Formula, Space group, Case, Method, Remark, Result
Sc6As5Te, C2/m, -, r²SCAN, -, shear modulus 60 GPa; Young's modulus 146 GPa
GeS2, Ibam, P on S's site, "r2SCAN+rVV10, against HSE06's band edges", relaxed again to an a axis 7% shorter than its try's, "defect's donor level, below the conduction-band bottom 1.84 eV; defect's acceptor level, above the valence-band top 2.06 eV; defect's deepest level, from the nearer band edge 1.18 eV; peak of the defect's emission 1.73 eV; defect's classical barrier to capture 2.27 eV"
MoTe, P63/m, -, r²SCAN, -, formation energy -0.3 eV per atom
Cs2Cd2AsBr3, P-4m2, -, r2SCAN+rVV10, -, shear modulus 10 GPa; Young's modulus 27 GPa
Ge2Sb2Se5, P-3m1, -, "the study of doping limits (r2SCAN+rVV10, against HSE06's band edges)", -, n-type doping limit below the conduction-band bottom 0.53 eV; p-type doping limit above the valence-band top 0.04 eV
Ca2Mg6ZnN6, P63/mmc, -, r²SCAN, -, magnetic moment 0.0 μB per atom
HgBe2Te3, Pmn21, (010) surface, r2SCAN+rVV10, -, surface energy 0.3 J/m²
Ti2AuB3, P-3m1, -, r²SCAN, -, volume 11 Å³ per atom
chalcopyrite In0.5Al0.5As, -, -, G0W0@r2SCAN (with r2SCAN's spin-orbit coupling added), -, computed least direct gap by G0W0 with spin-orbit coupling 1.65 eV; computed excess of the least direct gap over the band gap by G0W0 with spin-orbit coupling 0.00 eV
HgCr2O7, P21, -, r2SCAN+U, -, magnetic moment 0.0 μB per atom
CsRb5Mg5Br2Cl14, I4mm, -, r2SCAN+rVV10, -, volume 26 Å³ per atom
AgMg6ScS8, Fm-3m, -, r²SCAN, -, formation energy -1.6 eV per atom
Zn8Ga4TaSb3N16, P1, (120) surface, r²SCAN, -, surface energy 1.3 J/m²
Al2Th4N3, P-3m1, -, GGA-PBEsol, -, computed band gap 0.0 eV
ZnBeS2, P41212, -, r²SCAN, -, "electrons' distance to the next band at their edge 0.23 eV; holes' least distance to the next band, among the states near their edge 0.00 eV; hole mass in the lightest direction 0.75 mₑ; hole mass in the heaviest direction 1.63 mₑ; distance from the holes' edge to the other spin's 0.00 eV; holes' distance to the next band at their edge 0.13 eV"
LiPa3O8, I4/mmm, -, DD-r2SCANH with spin-orbit coupling, -, computed band gap 4.6 eV